Computed values

[time-dependent LDA] Cu2CoSiS4 (I-42m): main EELS peak energy (TDDFT) = 20.1 eV
[DFT-PBEsol] tetragonal TiNbMo4 (P4/mmm, no. 123), wavelength: 633, thickness: 10: CIELAB b* = 1, chroma in the L*a*b* color space = 2, planar-surface α_s = 33 %, luminous transmittance in daylight (10 nm film) = 13 %, energy width of the hyperbolic regime = 0.00 eV, reflectance contrast between polarisations at 633 nm = 2 points
[an independent-particle absorption spectrum (r²SCAN+rVV10, shifted to G0W0's gap)] trigonal CaLa2GeI4 (P-3m1, no. 164), gap: G0W0, wavelength: 1064, thickness: 500: calculated blueshift of the optical absorption onset from the electronic band gap = 0.06 eV, polarization anisotropy of the absorption onset = 0.29 eV, absorption coefficient at 1064 nm = 10.91 per μm, theoretical maximum solar cell efficiency for a film 500 nm thick = 25.7 %, refractive index n (λ = 1064 nm) = 2.63, birefringence at 1064 nm = 0.095
[DFT-r2SCAN] PbSnBi2 (R-3m): total magnetic moment per atom = 0.00 Bohr magnetons per atom
[r²SCAN+rVV10, averaged at 300 K] tetragonal AgPbOBr (P4/nmm, no. 129): average effective mass of holes = 1.60 mₑ
[r²SCAN+rVV10, averaged at 300 K] BaSrSn (P4/nmm): average effective mass of holes = 0.44 mₑ
[DFT-r2SCAN] AcThP2 (R-3m): resistivity ρ at 300 K = 17.4 micro-ohm cm
[DFT-r2SCAN] Ca2RuBr6 (P-31m): total magnetic moment per atom = 0.00 Bohr magnetons per atom
[DFT-r2SCAN] triclinic CsAu(IO3)4 (P1, no. 1): E_form = -0.45 eV per atom
[Boltzmann equation in r²SCAN] tetragonal RaNbVN4 (I4mm, no. 107), temperature: 300: average lattice thermal conductivity at 300 K from the Boltzmann transport equation with r2SCAN = 2.89 W/mK
[r²SCAN+D4] orthorhombic HAsO2 (Pna21, no. 33): total magnetic moment per atom = 0.00 Bohr magnetons per atom
[DFT-r2SCAN] tetragonal Pd2Cu3Hg4In (P4/mmm, no. 123): calculated band-gap energy = 0.00 eV
[DFT-r2SCAN] tetragonal SrCaTl6 (P4/mmm, no. 123): average volume per atom = 29.1 Å³ per atom
[r²SCAN+rVV10] rhombohedral Ba2YPaO6 (R-3, no. 148): D_calc = 6.92 g cm⁻³, cohesive energy = 6.97 eV per atom
[G0W0@r²SCAN (with r²SCAN's spin-orbit coupling added)] brannerite-type CdV2O6: calculated G0W0+SOC direct band gap = 3.80 eV, calculated direct QP gap minus fundamental QP gap (G_0W_0, SOC included) = 0.06 eV
[DFT-HSE06] rhombohedral CsMgVO4 (R3, no. 146): calculated band-gap energy = 5.48 eV
[DFT-r2SCAN] trigonal LiLuZnN2 (P3m1, no. 156): average volume per atom = 11.0 Å³ per atom
[r²SCAN+rVV10] BaYbCdSb2 (Cmc21): E_form = -1.05 eV per atom
[DFT-r2SCAN] ZnNiF6 (R-3): E_form = -2.05 eV per atom
[r²SCAN+rVV10, averaged at 300 K] tetragonal CsSn2IBr4 (I4/mcm, no. 140): average effective mass of holes = 1.85 mₑ
[DFT-HSE06] tetragonal Zn2GeSiSb4 (I-4, no. 82): calculated band-gap energy = 0.73 eV
[r²SCAN, for the best-conducting or the mean polarisation] tetragonal BaMg2Ge2 (I4/mmm, no. 139) (remark: above a zero of ε1 at 0.43 eV that is too damped to count): lowest plasmon excitation energy (polarization-averaged or polarized along the best-conducting direction) = 12.05 eV
[DFT-r2SCAN] KIn2F7 (Cmmm): D_calc = 4.45 g cm⁻³, energy above the convex hull of competing phases = -8 meV per atom, cohesive energy = 4.06 eV per atom [observed: KIn2F7 (P21/m): density 4.58 g/cm³ (single crystal, measured density)]
[DFT-r2SCAN] monoclinic Mg2Zn2Si5P7 (P2, no. 3): total magnetic moment per atom = 0.00 Bohr magnetons per atom